Computed values

r2SCAN+rVV10 gives layered hexagonal (held flat) AlN with Be on 18.8% of the cation sites and compensating vacancies on 6.25% of the N sites (stress-free, one quasi-random Al39Be9N45 cell) a CN_eff(Al) of 4.5, a mean bond length of aluminum atoms of 1.925 Å, a CN_eff(Be) of 3.3, a mean bond length of beryllium atoms of 1.768 Å, a CN_eff(N) of 4.5 and a mean bond length of nitrogen atoms of 1.896 Å.

r2SCAN+rVV10 predicts that B3-type AlN with cation-site occupancies of 8.33% Be and 8.33% Ge (stress-free, Al40Be4Ge4N48 SQS supercell, one configuration) has a CN_eff(Al) of 4.0, a mean bond length of aluminum atoms of 1.885 Å, a CN_eff(Ge) of 4.0, a mean bond length of germanium atoms of 1.870 Å, a CN_eff(Be) of 3.9 and a mean bond length of beryllium atoms of 1.819 Å.

r2SCAN+rVV10 predicts that zinc blende Al0.67Sc0.33N with Zn on 4.17% of the cation sites and Hf on 4.17% of the cation sites (stress-free, one quasi-random Al28Sc16Hf2Zn2N48 cell) has a CN_eff(Al) of 4.0, a mean bond length of aluminum atoms of 1.913 Å, a CN_eff(Sc) of 4.0, a mean bond length of scandium atoms of 2.074 Å, a CN_eff(Zn) of 4.0 and a mean bond length of zinc atoms of 2.045 Å.

r2SCAN+rVV10 predicts that zinc blende AlN with In on 12.5% of the cation sites and Y on 12.5% of the cation sites (stress-free, one quasi-random Al36In6Y6N48 cell) has a CN_eff(Al) of 4.0, a mean bond length of aluminum atoms of 1.910 Å, a CN_eff(Y) of 4.0, a mean bond length of yttrium atoms of 2.203 Å, a CN_eff(In) of 4.0 and a mean bond length of indium atoms of 2.135 Å.

r2SCAN+rVV10 predicts that AlN constrained to the flat-layered hexagonal structure and containing 6.25% Mg on a cation basis plus compensating V_N on 2.08% of the N sublattice (stress-free, Al45Mg3N47 SQS supercell, one configuration) has a CN_eff(Al) of 4.6, a mean bond length of aluminum atoms of 1.944 Å, a CN_eff(Mg) of 4.4, a mean bond length of magnesium atoms of 2.047 Å, a CN_eff(N) of 4.7 and a mean bond length of nitrogen atoms of 1.948 Å.

r2SCAN+rVV10 predicts that HfO2 with the monoclinic P21/c structure and dual cation substitution by Al (9.38%) and V (9.38%) (stress-free, Hf26Al3V3O64 SQS supercell, one configuration) has a CN_eff(Al) of 5.1, a mean bond length of aluminum atoms of 1.893 Å, a CN_eff(Hf) of 6.4, a mean bond length of hafnium atoms of 2.108 Å, a CN_eff(V) of 4.4 and a mean bond length of vanadium atoms of 1.805 Å.

r2SCAN+rVV10 gives zinc blende Al0.67Sc0.33N:As with As on 4.17% of anion sites (stress-free, Al32Sc16N46As2 SQS supercell, one configuration) a CN_eff(Al) of 3.8, a mean bond length of aluminum atoms of 1.915 Å, a CN_eff(Sc) of 4.0, a mean bond length of scandium atoms of 2.087 Å, a CN_eff(N) of 3.8 and a mean bond length of nitrogen atoms of 1.954 Å.